Computed values

crystal  space group  case  functional  remark  result
non-crystalline SiCN hydrogenated to 39 at.% H (cell formula Si36N22C28H54)  -  reaction Si-C + HF → Si-F + H-C of one molecule with one Si-C bond, scission of one 1.92 Å bond chosen for its low-lying transition state, with 2 N and 2 C around the attacked silicon and 1 H and 3 Si around the leaving carbon, whose other bonds lie 93°, 102° and 146° from it  r²SCAN+rVV10  the glass is a bond-switching model  zero-point correction to the energy of the molecule beside the bond before it reacts (relative to the free gas and the empty glass) 0.05 eV; zero-point correction to the transition-state energy (relative to the free gas and the empty glass) -0.05 eV; zero-point correction to the reaction energy (from the free gas and the empty glass) 0.14 eV
Ga2O3 in the amorphous phase  -  Ga atom (bonded to 4 O; 3.20 Å from the defect) at interstitial H (charge -1; as a hydroxyl; nearest metals Ga at 2.4 Å, Ga at 2.4 Å, Ga at 2.5 Å, Ga at 2.8 Å and Ga at 3.2 Å)  DFT (r2SCAN)  such values missed their lab check; a learned potential made the glass; metals trap two of the electrons, and in HSE06 such forms are almost never as stable as charge +1; includes a lasting rearrangement of the glass  quadrupole coupling C_Q of ⁷¹Ga 9.7 MHz; field-gradient asymmetry η 0.56
amorphous indium gallium zinc oxide with an atomic ratio of In:Ga:Zn = 3:1:2  -  O atom (bonded to 3 In and 1 Zn at 1.96 to 2.18 Å), no defects, quench #6  LAK on r²SCAN geometries  such values missed their lab check; a learned potential made the glass  quadrupole coupling C_Q of ¹⁷O -0.87 MHz
amorphous indium gallium zinc oxide with an atomic ratio of In:Ga:Zn = 1:2:1  -  Ga atom (bonded to 5 O; 3.51 Å from the defect) at an O vacancy holding one H (charge +1; as H on metal; the missing O was bonded to 1 In and 2 Ga; nearest metals Ga at 1.8 Å, In at 1.9 Å, Ga at 2.2 Å, Ga at 3.6 Å and Ga at 3.7 Å)  DFT (r2SCAN)  such values missed their lab check; a learned potential made the glass; includes a lasting rearrangement of the glass  quadrupole coupling C_Q of ⁷¹Ga -29.2 MHz; field-gradient asymmetry η 0.41
gas-phase dissociation BEt2⁺ → BEt + C2H5⁺  -  -  ωB97M-V//ωB97X-D3(BJ)  not checked against measurements  dissociation energy at 0 K 5.25 eV
[Cu(C2H6O7P2)(H2O)3] species in an aqueous medium  -  square pyramidal, doublet, ligand bound by 2 phosphoryl O, protonated at alcohol O and phosphoryl O ×2; ligand, in any protonation state: 1-hydroxyethane-1,1-diphosphonate  B3LYP-D4/C-PCM with 12 explicit outer waters  -  mean bond length from Cu to the ligand's phosphoryl O 1.975 Å; mean bond length from Cu to water 2.114 Å; number of hydrogen bonds donated to the outer waters 7; number of hydrogen bonds accepted from the outer waters 8
interstitial fluorine in amorphous indium gallium zinc oxide (In:Ga:Zn = 1:1:2)  -  fluoride site at q = -1, F–In bond lengths 2.14 and 2.17 Å, Fermi level at the CBM, referenced to ½F2  hybrid DFT (HSE06)  a learned potential made the glass; not checked against measurements; one site in one model  formation energy (charge -1) -3.44 eV
amorphous In-Zn-O with In:Zn = 1:1  -  In atom (bonded to 6 O; 3.48 Å from the defect) at interstitial H (charge -1; as a hydroxyl; nearest metals In at 2.6 Å, In at 2.6 Å, Zn at 2.7 Å, In at 2.7 Å and In at 2.9 Å)  DFT (r2SCAN)  such values missed their lab check, which had only other elements; a learned potential made the glass; it may ionize in a larger cell; metals trap two of the electrons, and in HSE06 such forms are almost never as stable as charge +1  quadrupole coupling C_Q of ¹¹⁵In 176 MHz; field-gradient asymmetry η 0.76
low-density a-InGaZnO4 model with ρ = 5.24 g·cm⁻³  -  O atom (bonded to 3 In and 1 Zn; 3.74 Å from the defect) at interstitial H (charge -1; as a hydroxyl; nearest metals Zn at 2.7 Å, In at 2.8 Å, Ga at 2.8 Å, In at 3.0 Å and Zn at 3.1 Å)  DFT (r2SCAN)  not checked against measurements; a learned potential made the glass; metals trap two of the electrons, and in HSE06 such forms are almost never as stable as charge +1; includes a lasting rearrangement of the glass; without the cell's charged background, about 0.2 eV higher per unit of positive charge; with the core hole its sign may differ  initial-state O 1s binding-energy shift (relative to its element's mean in the defect-free film) -0.06 eV; initial-state O 1s binding-energy shift (relative to the same atom without the defect) -0.05 eV
aqueous-phase [Cd(HO2)3(H2O)2]−  -  distorted trigonal bipyramidal, singlet, ligand bound by 3 O, protonated at O ×3; ligand, in any protonation state: peroxide  B3LYP-D4/C-PCM with no outer waters  -  O-H bond length of the most positive H 0.970 Å; zero-point energy 255.7 kJ/mol; coordination number of Cd 5
beta-Si3N4  -  Ga at the Si position (Ga(Si)), charge 0, spin 1/2, about Cs symmetry, nucleus: Si with 4 N at 1.72 to 1.77 Å, 1.77 Å from the atom with the most spin, mean of 2 alike  hybrid DFT (HSE06)  the isotropic part lacks core polarization  principal ²⁹Si hyperfine value (smallest in size) 25.2 MHz; principal ²⁹Si hyperfine value (middle in size) 25.3 MHz; principal ²⁹Si hyperfine value (largest in size) 25.9 MHz
the reaction Mo(NH2)I3* → Mo(NH2)I2* + I* on Mo/N-terminated β-Mo2N(001)  -  -  optB88-vdW//rev-vdW-DF2  this method puts whole depositions too far uphill; the program warned about an electronic state; close to its periodic image, so may depend on the cell's size  reaction energy (each species adsorbed separately) -0.44 eV
amorphous AlN  -  reaction Al-N + H2O → Al-OH + H-N of one molecule with one Al-N bond, at one 2.04 Å bond picked for a low transition state, with the attacked Al bonded to 4 N, and the leaving N to 4 Al at angles of 87°, 114° and 116° to the bond  PBE0-D3(BJ) on r²SCAN+rVV10 geometries  a learned potential made the glass  calculated gap of the cell at Γ (before the molecule comes) 4.21 eV; calculated gap of the cell at Γ (with the molecule beside it, before it reacts) 4.32 eV; calculated gap of the cell at Γ (at the transition state) 4.29 eV; calculated gap of the cell at Γ (in the product) 4.38 eV
H/Si(100)-(2×1) at one H per dimer atom  -  GeH4 adsorbed, at a gas pressure of 10 Pa, in a 1.18 nm² simulation cell  transition-state theory on rev-vdW-DF2//r²SCAN+rVV10  not checked against measurements  log10 of the equilibrium fractional coverage by the intact molecule, ignoring reactions (250 °C) -8.8
reaction NbH3(cyclo[CCHCHCHCH])(Cp)* → NbH3(Cp)* + cyclo[CCHCHCHCH]* on Si-terminated NbSi2(10-12)  -  -  harmonic transition-state theory on optB88-vdW//rev-vdW-DF2  the same calculation in rev-vdW-DF2 missed its lab check on barriers  log10 of the forward rate constant in s⁻¹ (200 °C) 2.1; log10 of the forward rate constant in s⁻¹ (300 °C) 4.2; log10 of the forward rate constant in s⁻¹ (400 °C) 5.7
(100) surface of Si0.5Ge0.5 with each dimer capped by OH at silicon and H at germanium, the groups alternating sides along the row  -  C atom (in C6H18HfN3; bonded to 3 H and N; one of 6 alike) of the adsorbed product of the step O-H* + Hf(NMe2)4 → O-Hf(NMe2)3* + HNMe2, at a coverage of 0.82/nm²  HSE06 ΔSCF on r²SCAN+rVV10 geometries  its lab check passed, but had no case like this; one random arrangement of the alloy; the product may have lower forms  core-level C 1s binding energy (from the vacuum level of the adsorbate-free surface, calibrated to one measured line) 290.36 eV
AlP  #216  twin lamella three spacings thick on (111), for the two interfaces together  HSE06 on r²SCAN geometries  not checked against measurements  fault energy 15.4 mJ/m²
amorphous indium gallium zinc oxide with an atomic ratio of In:Ga:Zn = 3:2:1  -  In atom (neighbours O at 2.05, 2.07, 2.11, 2.18, 2.58 and 2.58 Å; nearest metal In at 3.32 Å; 3.31 Å from the defect) at interstitial H (charge 0; as H on metal; nearest metals Zn at 1.7 Å, Zn at 2.3 Å, Ga at 2.9 Å, Ga at 3.2 Å and Ga at 3.3 Å)  DFT (r2SCAN)  a learned potential made the glass; the structure isn't a minimum in HSE06; this method's Ga and In couplings were 30 to 70% too small in two measured radicals; the isotropic part lacks core polarization; this form is never the stable one in HSE06  isotropic ¹¹⁵In hyperfine coupling -19.4 MHz; principal ¹¹⁵In hyperfine value (smallest in size) -18.8 MHz; principal ¹¹⁵In hyperfine value (middle in size) -19.2 MHz; principal ¹¹⁵In hyperfine value (largest in size) -20.2 MHz
amorphous Al2O3 on monolayer MoS2  -  O atom (bonded to 1 S at 1.53 Å and 1 Al at 1.87 Å with an angle of 149°; 0.0 Å from the defect's centre; 0.2 Å into the amorphous Al2O3 from the interface) at an O dangling bond (backed by one Al) (charge +1; 0.2 Å into the amorphous Al2O3 from the interface) in a stack  HSE06 ΔSCF on HSE06+D3(BJ) geometries  atoms' shifts narrowly missed their lab check; one small model of the interface; atoms move off their sites  core-level O 1s binding-energy shift (relative to the same atom without the defect) 0.86 eV
near-interface Si dangling bond with two O and one Si back-bonds at SiO2 on Si(001) (model 2)  -  0.9 Å into the amorphous SiO2 from interface 1, total charge -1, reaction: Si-H → H in one of that atom's back bonds  HISS  one path at one site in one model; the bonds that change differ from those named; the same calculation in HSE06 missed its lab check  energy of the transition state relative to the neutral passivated site alone and an electron at the conduction edge of Si 2.78 eV
La on Zr's site in a stack of orthorhombic Hf0.5Zr0.5O2 between W(001) electrodes with 6.0 more O per nm²  -  2.7 Å from the electrode's outer plane at interface 1, at a site bonded to 7 O, 7.5×10¹³ per cm²  DFT (PBEsol)  one site in one model; includes a wider rearrangement of the stack; not checked against measurements  formation energy at the electrode's Fermi level (against double hcp La and hcp Zr) -0.98 eV
MoF6 adsorption on fluorinated rutile-phase TiO2(110) (5.2 F_t and 5.2 F_br per nm²)  -  0.87 intact molecules per nm²  ωB97M-V//r²SCAN+rVV10  not checked against measurements; depends on the slab's thickness; the surface is metastable, as it has a lower form  adsorption energy (negative if bound) -0.32 eV
gas-phase dissociative ionization e⁻ + MeN=CH2 → H2CN⁺ (rearranged) + CH3 + 2 e⁻  -  parent molecule: N-methylmethanimine  r²SCAN-D4//ωB97X-D3(BJ)  -  thermochemical threshold energy at 0 K 10.42 eV
Si(CH3)(OC(CF3)(CHC(CF3)(O))) adsorbate on the (111) surface of iridium  -  -  rev-vdW-DF2  -  longest C-C bond length within the adsorbate 1.56 Å; longest C-F bond length within the adsorbate 1.37 Å
cubic Sc2O3  -  interstitial F (F(i)), optimal growth conditions for doping, F at -3.14 eV on a chemical-potential scale where the pure element is 0  r²SCAN with HSE06 band edges  a lower state may be missing; the guest may have taken a host atom's site; not checked against measurements  formation energy with Fermi level at valence band top (charge +3) -0.08 eV; formation energy with Fermi level at valence band top (charge +1) 0.70 eV
gas-phase reaction ScCp3 + NH3 → ScCp2(NH2) + CpH  -  -  PBE0-D3(BJ)  not checked against measurements; the saddle lies below the separated products; the barrier from the reactants' complex may be much higher  activation enthalpy at 298 K (one step, from separated reactants) 16.0 kJ/mol; activation entropy at 298 K and 1 bar (one step, from separated reactants) -142 J/(mol K)
gas-phase dissociative electron attachment e⁻ + AsEt3 → AsEt2 + C2H5⁻  -  -  r²SCAN-D4//ωB97X-D3(BJ)  not checked against measurements  thermochemical threshold energy at 0 K 2.82 eV
free-standing (111) slab of polar orthorhombic (Pca21) ZrO2 with 2 cation layers  -  bulk P ∥ c, 1×2 cell, 1 × (O²⁻ addition at the +P face, O²⁻ removal at the −P face) per 92 Å² cell, ±P as cut  HSE06 on r²SCAN+rVV10 geometries  not checked against measurements; the film left that phase as it relaxed, and what it became depends on the search; the k-mesh can miss a band edge  ionisation energy (polarization's positive face) 7.83 eV; ionisation energy (polarization's negative face) 7.79 eV; electron affinity (polarization's positive face) 2.45 eV; electron affinity (polarization's negative face) 2.41 eV; calculated band gap (counting any surface states) 5.38 eV
SF6 on θ = 0.25 ML O (hcp hollows, 2×2) on Ru(0001)  -  coverage 0.99 per nm², reacted: split into SF3 (unbound) and 3 × F (on Ru), 3 S-F bonds opened  r²SCAN+rVV10  not checked against measurements; other products may be lower  reactive adsorption energy from the gas (negative if exothermic) -2.05 eV
electron-attachment-induced dissociation of gaseous LuF into F⁻ and a neutral lutetium atom  -  -  PBE0-D3(BJ)//ωB97X-D3(BJ)  not checked against measurements; includes a large, rough spin-orbit shift; an atom's spin-orbit lowering may be too small  thermochemical threshold energy at 0 K 3.94 eV
clean W(110)  -  reaction MoF6 → MoF5* + F* at a full inhibitor layer of bis(dimethylamino)dimethylsilane (bound by SiMe2(NMe2)2 → SiC4H12N* + C2H6N*; 1.3 per nm²), at a gas pressure of 10 Pa, in a 1.48 nm² simulation cell  transition-state theory on rev-vdW-DF2//r²SCAN+rVV10  not checked against measurements; an unconfirmed saddle; other bonds change too; the inhibitors move aside, over an unknown barrier; with estimated vibrations  log10 of the net rate per site in s⁻¹, ignoring competing reactions (250 °C) 4.2; log10 of the net rate per site in s⁻¹, ignoring competing reactions (400 °C) 4.1; log10 of the net rate per site in s⁻¹, ignoring competing reactions (550 °C) 4.1
NiSi2  Fm-3m  free-standing 1.24 nm thick (111) film, 12 atomic layers, both faces Si-terminated and cut 0.78 Å above the next Ni layer, with 8 O atoms/nm² adsorbed in an ordered layer on the top face, 300 K, current along [1-21]  DFT (r2SCAN)  not checked against measurements  ballistic conductance per width (Fermi level shifted by -0.2 eV) 4.82 G₀/nm; ballistic conductance per width (Fermi level shifted by -0.1 eV) 5.80 G₀/nm; ballistic conductance per width (Fermi level shifted by +0.1 eV) 7.37 G₀/nm; ballistic conductance per width (Fermi level shifted by +0.2 eV) 7.27 G₀/nm